Simulation summary

crystal & symmetry & case & theory & remark & result \\
\hline
amorphous In-Ga-Zn-O (In:Ga:Zn = 1:2:1) & - & random O atom, defect-free & LAK with a full core hole on r²SCAN geometries & such values missed their lab check; a learned potential made the glass & onset of the O K-edge absorption (where the cross-section reaches 0.25 Mb, with 1 eV broadening, calibrated to ZnO's measured peak, mean over 32 sites) 532.22 eV; onset of the O K-edge absorption (where the cross-section reaches 0.25 Mb, with 1 eV broadening, calibrated to ZnO's measured peak, lowest of 32 sites) 531.00 eV; onset of the O K-edge absorption (where the cross-section reaches 0.25 Mb, with 1 eV broadening, calibrated to ZnO's measured peak, highest of 32 sites) 533.10 eV; scatter (1σ) of the onset of the O K-edge absorption (over 32 sites) 0.54 eV; onset of the O K-edge absorption (where the cross-section reaches 0.25 Mb, with 1 eV broadening, calibrated to ZnO's measured peak, mean over the 3 sites where it's bonded to 2 Ga and 1 Zn) 532.55 eV; onset of the O K-edge absorption (where the cross-section reaches 0.25 Mb, with 1 eV broadening, calibrated to ZnO's measured peak, mean over the 4 sites where it's bonded to 2 In and 1 Ga) 531.65 eV \\
LiNbO3-type LiTaO$_3$ & - & Ru incorporated on the Ta sublattice & DFT-HSE06 & - & emission width at 300 K (hole capture at charge -1) 0.66 eV \\
amorphous Al2O3 with 7.2 OH per nm², carrying the product of O-H* + Ru(EtCp)2 → O-Ru(EtCp)* + EtCpH & - & H2 adsorbed, 1.11 nm² cell & rev-vdW-DF2//r²SCAN+rVV10 & not checked against measurements; one patch of a glass that a learned potential made; the adsorbed molecule has a nearly broken bond; the slab has a lower form & molecular adsorption energy (negative if bound) -0.15 eV \\
amorphous Si$_3$N$_4$ with 4.3×10¹⁴ cm⁻² NH$_2$ and 4.3×10¹⁴ cm⁻² NH & - & (1-ethyl-1,4-cyclohexadiene)(ethylbenzene)ruthenium adsorbed on a full inhibitor layer of butanal (bound by butanal → C4H8O*; 0.9 per nm²), 1.16 nm² cell & HSE06-D3(BJ)//r²SCAN+rVV10 & not checked against measurements; one patch of a glass that a learned potential made; the slab has a lower form & molecular adsorption energy (negative if bound) -1.18 eV \\
TiIrSi & #62 & r2SCAN structure, axes b < a < c & r²SCAN with spin–orbit coupling & - & ballistic conductance per area (across the (111) plane) 0.398 ×10¹⁵ S/m² \\
Pd(111)/w-ZnO(0001)/Pd(111) capacitor in short circuit & - & 8 cation planes thick, fcc Pd strained to fit the film, abrupt single-domain model & HSE06 band edges on the r²SCAN+rVV10 line-up & this method missed its lab check; sensitive to spin; a band edge is near the Fermi level in r2SCAN+rVV10, so carriers may spill into the film & electron barrier (interface that the polarization points away from) 0.60 eV; electron barrier (interface that the polarization points toward) 0.72 eV; hole barrier (interface that the polarization points away from) 1.95 eV; hole barrier (interface that the polarization points toward) 1.83 eV \\
InGaZnO$_4$ in a low-density amorphous state at 4.75 g/cm³ & - & In atom (with a share of the trapped electrons; neighbours O at 2.14, 2.30 and 2.44 Å; nearest metal Zn at 3.24 Å; 3.88 Å from the defect) at interstitial H (charge -1; as a hydroxyl; nearest metals Ga at 2.3 Å, Zn at 2.5 Å, Ga at 2.7 Å, Ga at 2.8 Å and Zn at 3.0 Å) & r²SCAN ΔSCF & not checked against measurements; a learned potential made the glass; it may ionize in a larger cell; metals trap two of the electrons, and in HSE06 such forms are almost never as stable as charge +1; includes a lasting rearrangement of the glass; without the cell's charged background, about 0.2 eV higher per unit of positive charge & core-level In 3d binding-energy shift (relative to its element's mean in the defect-free film) -1.20 eV \\
interstitial H in amorphous Ga-Zn oxide (Ga:Zn = 1:1) & - & mean over 18 sites with 2 Zn around the site, Fermi level at the conduction band minimum, against ½H2 & DFT-HSE06 & a learned potential made the glass; not checked against measurements & formation energy (charge -1, counting only the hydride at -1) 0.50 eV \\
HfZrO4 & Pc & interstitial O, polar orthorhombic phase, Hf and Zr in alternate (001) planes, charge +1, spin 1/2, about C1 symmetry, nucleus: O with 1 O at 1.31 Å, 1 Hf at 2.14 Å and 1 Zr at 2.21 Å, part of the defect and with the most spin & DFT-HSE06 & this charge is never the stable one; the sign means little, as η is near 1 & quadrupole coupling eQVzz/h of ¹⁷O -12.8 MHz; field-gradient asymmetry η 0.98 \\
amorphous indium-zinc oxide (2:1 In:Zn) & - & In atom (neighbours O at 2.07, 2.11, 2.13, 2.21, 2.24 and 2.35 Å; nearest metal Zn at 3.06 Å; 2.6 Å from the defect) at interstitial H (charge +1; as a hydroxyl; nearest metals Zn at 2.3 Å, In at 2.6 Å, In at 2.6 Å, Zn at 2.6 Å and In at 2.9 Å) & r²SCAN ΔSCF & not checked against measurements; a learned potential made the glass; without the cell's charged background, about 0.2 eV higher per unit of positive charge & core-level In 3d binding-energy shift (relative to its element's mean in the defect-free film) -0.22 eV \\
amorphous HfO2 with 6.7 OH per nm² & - & tricarbonyl(trimethylenemethane)ruthenium adsorbed on a full inhibitor layer of aniline (bound by aniline + OH* → C6H6N* + H2O; 4.2 per nm²), 1.19 nm² cell & r²SCAN+rVV10 & one patch of a glass that a learned potential made & shortest distance from the molecule's O to an inhibitor's H 2.53 Å; height of the precursor's Ru above the undisturbed layer's top heavy atom 1.3 Å; net Bader charge of the adsorbed molecule -0.01 e \\
an adlayer of atomic Zn on Ru(0001) & - & 1.02 nm² cell & RPBE//rev-vdW-DF2 & not checked against measurements; lies above a mixture of thinner and denser layers in rev-vdW-DF2 & mean adsorption energy per adsorbate (negative if bound) (3.9 per nm²) -1.26 eV; mean adsorption energy per adsorbate (negative if bound) (5.9 per nm²) -1.27 eV; mean adsorption energy per adsorbate (negative if bound) (7.9 per nm²) -1.32 eV; mean adsorption energy per adsorbate (negative if bound) (9.8 per nm²) -1.32 eV; mean adsorption energy per adsorbate (negative if bound) (11.8 per nm²) -1.35 eV; mean adsorption energy per adsorbate (negative if bound) (13.8 per nm²) -1.38 eV \\